First-principles data

formula & space group & system & functional & remark & result \\
\hline
rhombohedral InGaAs2 & R-3m & - & PBE & - & N(E) within ~0.2 eV of E_F 0.540 states/eV per atom \\
WC-type VN & - & - & AM05 & doubtful & N(E) within ~0.2 eV of E_F 0.146 states/eV per atom \\
cubic PtAl2 & Fm-3m & at the lattice parameters of PtIn2 & PBE & - & N(E) within ~0.2 eV of E_F 0.474 states/eV per atom; mean Fermi speed 9.060 10⁵ m/s; polycrystalline shear modulus in the Voigt-Reuss-Hill approximation 27.14 GPa; Hill-averaged Young's modulus 61.18 GPa; elastic constant C11 57.21 GPa; elastic constant C12 12.41 GPa \\
MgGeN2 & P-6m2 & - & PBE & doubtful & N(E) within ~0.2 eV of E_F 0.085 states/eV per atom \\
monoclinic Ag3Cu3Al2 & Pm & - & PBEsol & - & N(E) within ~0.2 eV of E_F 0.275 states/eV per atom \\
hexagonal TiAl & P-6m2 & ε_biax = +3% in the (0001) plane & PBEsol & - & N(E) within ~0.2 eV of E_F 1.369 states/eV per atom; mean Fermi speed 2.835 10⁵ m/s; mean biaxial stress (tension positive) 5.196 GPa \\
rhombohedral In2Ga2PSb3 & R3m & - & PBEsol & doubtful & N(E) within ~0.2 eV of E_F 0.032 states/eV per atom \\
tetragonal Ba2NbTiO6 & P4/mmm & ε_biax = +2% in the (110) plane & PBE & - & N(E) within ~0.2 eV of E_F 0.211 states/eV per atom \\
orthorhombic WRuCuAl & Pmmm & at 2.5 GPa & PBEsol & - & N(E) within ~0.2 eV of E_F 0.473 states/eV per atom; mean Fermi speed 5.108 10⁵ m/s \\
MoReC2Se2 & P2/m & on the lattice of MoCrC2Se2 & PBE & - & N(E) within ~0.2 eV of E_F 0.326 states/eV per atom \\
tetragonal MgGePb2N4 & I-4 & at the lattice parameters of MgGeSn2N4 & LDA & doubtful: the average over energy may be far from the value at the Fermi level itself, and can even change the other way & N(E) within ~0.2 eV of E_F 0.130 states/eV per atom \\
hexagonal Cr2CN & P-6m2 & -4.5% uniaxial deformation along [0001] & LDA & - & N(E) within ~0.2 eV of E_F 0.471 states/eV per atom \\
monoclinic LaYCo4P4 & C2/m & - & PBE & - & N(E) within ~0.2 eV of E_F 0.449 states/eV per atom; spin polarization ratio near the Fermi energy 1.45 %; maximum site-projected spin moment 0.752 Bohr magnetons \\
trigonal Ge2SiC & P3m1 & at 16 GPa & PBE & doubtful & N(E) within ~0.2 eV of E_F 0.263 states/eV per atom \\
LaErPAs & R3m & +1% uniaxial strain along [0001] & PBE & doubtful & N(E) within ~0.2 eV of E_F 0.878 states/eV per atom; spin polarization ratio near the Fermi energy -65.89 % \\
monoclinic AgGaSeTe & Cm & - & WC & - & N(E) within ~0.2 eV of E_F 0.395 states/eV per atom; mean Fermi speed 6.357 10⁵ m/s \\
monoclinic SiSI2 & C2/m & +3% uniaxial deformation along [010] & optB86b-vdW & - & N(E) within ~0.2 eV of E_F 0.501 states/eV per atom \\
hexagonal SbNbAs2I2 & P-6m2 & - & PBE+D3(BJ) & - & N(E) within ~0.2 eV of E_F 0.644 states/eV per atom \\
MgCu2-type ZrW2 & - & +2.25% equibiaxial strain in (001), other strain components zero & PBE & - & N(E) within ~0.2 eV of E_F 0.480 states/eV per atom; energy difference ΔE with respect to the unstrained lattice 25.93 meV/atom; mean biaxial stress (tension positive) 9.692 GPa \\
tetragonal BaFe2S4 & I4/m & -0.5% uniaxial deformation along [001] & AM05 & doubtful: the average over energy may be far from the value at the Fermi level itself, and can even change the other way & N(E) within ~0.2 eV of E_F 0.676 states/eV per atom \\
orthorhombic TaCoCuAl & Pmm2 & - & optB86b-vdW & - & N(E) within ~0.2 eV of E_F 0.669 states/eV per atom; mean Fermi speed 3.301 10⁵ m/s \\
tetragonal Cd3Cu3P4 & P-42m & at 6 GPa & r2SCAN & doubtful & N(E) within ~0.2 eV of E_F 0.479 states/eV per atom \\
trigonal CuInSn2 & P-3m1 & - & PBEsol & - & N(E) within ~0.2 eV of E_F 0.363 states/eV per atom; mean Fermi speed 9.274 10⁵ m/s \\
hexagonal NbPbS2 & P6_3/mmc & - & AM05 & doubtful & N(E) within ~0.2 eV of E_F 0.362 states/eV per atom \\